Task: estimate the PBEsol (partly with r2SCAN force constants) + T-matrix and Boltzmann transport result for an interstitial Fe atom in cubic indium oxide (charge state +3, 5 unpaired electrons, free-carrier scattering neglected) (remark: the same calculation in r2SCAN missed its lab check on dopants that give free carriers; the defect's scattering is probably a little low; leaves out scattering by the defect's spin or reorientation; rough, as an atom is too loosely held to be harmonic).
Answer: defect concentration for a 10% reduction in lattice thermal conductivity at room temperature 3.7e+18 per cm³ and defect concentration for a 50% reduction in lattice thermal conductivity at room temperature 7.9e+19 per cm³

Task: estimate the r2SCAN result for C on O's site next to Ge on Al's site in alpha-Al2O3 in R-3c (charge -1, C1 symmetry).
Answer: C-Ge bond distance at the defect site 1.768 Å and net integrated spin magnetization 0 μ_B

Task: estimate the PBEsol at r2SCAN's lattice result for an interstitial H atom next to a Sn atom occupying a Ge lattice site in zinc-blende SiGe (an ordered alloy, charge -1, C3v symmetry, local vibrational mode: the 3rd highest of 4, mostly of atoms other than the defect's H, degenerate) (remark: the cell may be too small).
Answer: harmonic mode frequency ω (64-site supercell, Brillouin zone sampled at one point) 415 cm-1

Task: estimate the r2SCAN+rVV10 result for OH-terminated β-Ga2O3(010) (5.8 terminal and 5.8 bridging groups per nm²) after exchange of 2.9 OH groups per nm² for chlorine (A = 1.37 nm² per surface cell).
Answer: N_broken (back bonds, per cell) 0.0

Q: What does transition-state theory on rev-vdW-DF2//r2SCAN+rVV10 give for the reaction [C6H15O3Si]* + HfI4 → I* + [C6H15O3Si]HfI3* at a full inhibitor layer of trimethoxy(propyl)silane (bound by Si(nPr)(OMe)3 → SiC6H15O3* + ½ H2; 1.9 per nm²) on clean Ru(0001) (lateral cell area 1.57 nm², under 10 Pa of gas) (remark: not checked against measurements; from a constrained structure, not a true saddle; other bonds change too; the top may be a constrained point on the way into the layer; with estimated vibrations)?
A: The common logarithm of the net per-site reaction rate in s⁻¹ at 150 °C, competition from other reactions ignored is 2.5, the common logarithm of the net per-site reaction rate in s⁻¹ at 250 °C, competition from other reactions ignored is 1.8 and the common logarithm of the net per-site reaction rate in s⁻¹ at 350 °C, competition from other reactions ignored is 1.3.

Q: What does LAK give for Cd4Pt2Sr in P4_2/mnm, no. 136 (relaxed using the r2SCAN functional)?
A: The a-axis ρ₀λ figure of merit in the constant-mean-free-path approximation is 17.6 ×10⁻¹⁶ Ω m², the ρλ along the c axis at constant λ is 11.9 ×10⁻¹⁶ Ω m² and the resistivity-mean free path product ρλ in the constant-λ approximation (from the orientationally averaged conductivity) is 15.2 ×10⁻¹⁶ Ω m².

Q: What does HSE06 on r2SCAN+rVV10 geometries give for Ca-doped polar orthorhombic Hf0.5Zr0.5O2 (Pca2₁) with Ca on 3.12% of cation sites and charge-compensating vacancies on 1.56% of O sites (Zr16Hf15CaO63 SQS (one configuration), (001) film strained biaxially by +1%, collective polarization reversal, anions crossing the cation planes, Pbcm-mediated) (remark: not checked against measurements)?
A: The activation barrier for ferroelectric switching is 184.8 meV per formula unit.

Task: estimate the transition-state theory on optB88-vdW//r2SCAN+rVV10 (no better than guessing on published processes) result for the initial uptake of bis(cyclopentadienyl)ruthenium with no inhibitor on bare Ru(0001) compared with β-Si3N4(0001) terminated by 6.0 OH and 6.0 NH groups per nm² (precursor gas at 10 Pa) (remark: r2SCAN+rVV10 missed its lab check on sticking probabilities; first steps on ideal surfaces, not a film's selectivity; the slab has a lower form; this approach missed its lab check on selectivity; uptake on Ru(0001) may be too high).
Answer: orders of magnitude in uptake-rate ratio, Ru(0001) over hydroxylated Si3N4, at 150 °C 19.5, orders of magnitude in uptake-rate ratio, Ru(0001) over hydroxylated Si3N4, at 250 °C 15.5 and orders of magnitude in uptake-rate ratio, Ru(0001) over hydroxylated Si3N4, at 350 °C 12.8

Q: What does PBEsol ΔSCF on r2SCAN+rVV10 geometries give for a C atom (in C2H5O; bonded to 3 H and C) of reacted Si(OEt)4 (split into C6H15O3Si (on Ir and O) and C2H5O (on Ir)) on Ir(111), with a quarter layer of O in fcc hollows (2×2) (coverage 0.98 per nm²) (remark: not checked against measurements; other products may be lower)?
A: The core-level C 1s binding-energy shift (relative to C bonded to 3 H and C in gaseous Si(OEt)4, after adding the adsorbate-free surface's work function) is -1.10 eV.

Q: What does transition-state theory on optB88-vdW//r2SCAN+rVV10 (no better than guessing on published processes) give for the initial uptake of MoF6 after the inhibitor 3-hexyne (100 Pa; a full layer wherever it stays) on bare W(110) versus amorphous Si3N4 with 4.3 NH2 and 4.3 NH per nm² (precursor at 10 Pa) (remark: r2SCAN+rVV10 missed its lab check on sticking probabilities; first steps on ideal surfaces, not a film's selectivity; one patch of a glass that a learned potential made; the limits are for a further step that takes 1 s or no time; the slab has a lower form; this approach missed its lab check on selectivity; uptake on W(110) is rough)?
A: The lower limit of log_10[R_uptake(W(110))/R_uptake(Si3N4)] at 250 °C is -4.7, the lower limit of log_10[R_uptake(W(110))/R_uptake(Si3N4)] at 400 °C is -5.9, the lower limit of log_10[R_uptake(W(110))/R_uptake(Si3N4)] at 550 °C is -7.9, the upper estimate of log10 of the uptake rate on W(110) relative to Si3N4 at 250 °C is 0.5, the upper estimate of log10 of the uptake rate on W(110) relative to Si3N4 at 400 °C is 1.7 and the upper estimate of log10 of the uptake rate on W(110) relative to Si3N4 at 550 °C is 2.0.

Task: estimate the LDA result for calcium-doped wurtzite ZnO (25% of cation sites) ((0001) film, -1% biaxial strain, one Zn36Ca12O48 SQS) (remark: not checked against measurements).
Answer: basal-plane static dielectric constant at fixed strain 8.49 and static dielectric constant along c at fixed strain 9.95

Task: estimate the ωB97M-V//ωB97X-D3(BJ) result for the gas-phase dissociation SiHEt → SiH + C2H5 (remark: not checked against measurements).
Answer: bond cleavage energy at 0 K 3.00 eV

Task: estimate the ωB97M-V//ωB97X-D3(BJ) result for the process e⁻ + Y(NH2)3 → Y(NH2)2⁻ + NH2 (DEA, gas phase) (remark: not checked against measurements).
Answer: thermodynamic threshold energy at 0 K 3.49 eV

Q: What does transition-state theory on ωB97M-V//r2SCAN+rVV10 give for H2O adsorbed on a full inhibitor layer of butanethiol (bound by BuSH + OH* → C4H9S* + H2O; 2.7 per nm²) on amorphous TiO2 surface with an OH density of 4.1 nm⁻² (lateral cell area 1.46 nm², under 10 Pa of gas) (remark: r2SCAN+rVV10 missed its lab check on layers' densities and losses; one patch of a glass that a learned potential made)?
A: The common logarithm of the fraction of sites occupied by the intact molecule at equilibrium at 250 °C, disregarding reactions is -4.3.

Q: What does ωB97M(2)//PBE0-D3(BJ) give for the gas-phase reaction RuCl2(CO)3 → RuCl2(CO)2 + CO (remark: not checked against measurements)?
A: The reaction enthalpy at 298 K is 136.2 kJ mol⁻¹.

Q: What does PBEsol give for W substituting for Rh at the Σ3 (111)[1-10] symmetric tilt grain boundary in RhAl with the CsCl structure (solute concentration at the boundary of 1 atom/0.61 nm²) (remark: not checked against measurements; the fracture surfaces are metastable)?
A: The change in ideal work of separation per segregant atom, Rice-Wang thermodynamic model, segregant remaining at its as-fractured site (negative if embrittling) is 0.90 eV.

Task: estimate the PW6B95-D3(BJ)//ωB97X-D3(BJ) result for the gas-phase reaction WF6 + cyclo[CH2SiH2CH2SiH2] → W(CH2SiH2CH2SiH2F)F5 (second reactant: a molecular model of a carbosilane ring of two Si; surface modeled: a low-k organosilicate) (remark: not checked against measurements).
Answer: enthalpy of reaction at 298 K -68.1 kJ mol⁻¹

Q: What does r2SCAN+rVV10 give for the etch step (*O)2SiF2 + CF4(g) → (*O)SiF3 + *OCF3 (CF4 breaking the Si-O back bond; once the site has reacted with 1 HF) on SiO2(101) surface in the α-cristobalite phase with a silanol number of 4.9 OH/nm² (single silanols) (1.63 nm² slab model) (remark: not checked against measurements)?
A: The ΔE_ads prior to reaction (< 0 when bound) is -0.26 eV, the energy of reaction (infinitely separated reactants to product) is 0.13 eV and the E(product) − E(separated reactants) at the best site found is -0.04 eV.

Q: What does HSE06 give for P on N's site in wurtzite GaN in P63mc (net spin 1 μB at charge +1 and 0 μB at charge 0) (remark: from an extrapolated curve; such barriers missed their lab check, and real ones can be far lower)?
A: The classical barrier for hole capture at charge state 0 (configuration-coordinate diagram) is 0.02 eV and the nonradiative hole capture barrier in the Marcus approximation, charge state 0 before capture is 0.03 eV.

Q: What does r2SCAN+rVV10//rev-vdW-DF2 give for MoO(NH3)Cl* decomposition to MoO(NH2)Cl* + H* over Mo/N-terminated β-Mo2N(001) (remark: the same calculation in rev-vdW-DF2 missed its lab check)?
A: The activation energy from the adsorbed reactant is 1.15 eV.

Q: What does DD-RSH-CAM give for interstitial Zn in WO3 in P21/c?
A: The Zn–O nearest-neighbour bond length for charge +2 is 2.09 Å and the Zn–O nearest-neighbour bond length for charge +1 is 2.11 Å.

Q: What does PBEsol give for diffusion of the Al vacancy along the coincidence interface of NiAl(110) with Si-terminated 3C-SiC(111) (surface cell ratio 10:14, misorientation 10.9°, ε1 = 1.4% and ε2 = -0.6% in SiC) (remark: the same calculation in r2SCAN missed its lab check; an idealized interface)?
A: The defect formation energy at the boundary minus that of the same defect in bulk NiAl is -0.42 eV.

Q: What does HSE06-D3(BJ)//r2SCAN+rVV10 with a ωB97M-V cluster correction give for the etch step (*O)(*Si)(*SiF)SiF + HF(g) → (*O)(*Si)SiF2 + *SiHF (HF breaking the Si-Si dimer bond; O inserted in one of its back bonds) on F-terminated Si(100)-(2×1) (one F per dimer atom) (1.18 nm² slab model) (remark: r2SCAN+rVV10 missed its lab check on barriers)?
A: The forward barrier from the adsorbed state is 1.67 eV, the TS energy relative to isolated reactants is 1.35 eV and the Ea,rev is 3.36 eV.

Q: What does ωB97M-V without VV10//ωB97X-D3(BJ) give for gaseous ZrF3(NH2) (name: amidotrifluorozirconium) (remark: not checked against measurements)?
A: The α_iso (static, electronic) is 6.86 Å^3.